ScTaO4 (scandium tantalate) (Pmn21, No. 31), (100) slab, film 3.9 angstroms in thickness
functional: HISS+SOC
calculated minimum direct energy gap: 7.158 eV